Simulation summary

PBEsol gives B6Mo2Ta (space group R-3m) a D_calc of 9.199 g/cm3, a mean NN distance of 1.944 Å, a lattice parameter a of 5.287 Å, a cell length c of 9.793 Å, a mean nearest-neighbour (NN) distance of tantalum for a coordination number of 12 of 2.411 Å and a mean nearest-neighbour (NN) distance of molybdenum for a coordination number of 12 of 2.400 Å.

PBEsol predicts that CuPt-ordered Ga0.5Al0.5As has a CBM effective mass of 0.06 m₀.

r²SCAN gives AgAlCuZr (space group P4mm) an E_form of -0.19 eV atom⁻¹.

PBEsol gives Hf2Ge (space group I4/mcm) an average volume per atom of 18.8 Å^3/atom.

r²SCAN predicts that LuSe2Tl (space group R-3m) (on the lattice of ScTlSe2) has a calculated lowest direct band-gap energy E_dir of 2.529 eV.

r²SCAN predicts that hexagonal B2Ti (+2% biaxial strain in the (0001) plane) (remark: without LO-TO splitting) has a highest optical phonon frequency at Γ of 807 1/cm.

PBEsol predicts that MoNTi (space group P3m1) has a D_calc of 7.312 g/cm3, a mean NN distance of 2.065 Å, a lattice parameter a of 2.992 Å, a cell length c of 4.622 Å and a mean Ti-site bond distance (CN = 3) of 2.049 Å.

PBEsol on HSE06 bands with spin–orbit coupling gives rock-salt MgS (space group Fm-3m) (+3% uniaxial strain along [001]) a 300 K electron mobility averaged over x, y and z of 117.4 cm²/(V s), an electron mobility parallel to the applied stress at 300 K of 118.8 cm²/(V s) and a mean transverse electron mobility (⊥ to the loading axis, 300 K) of 116.7 cm²/(V s).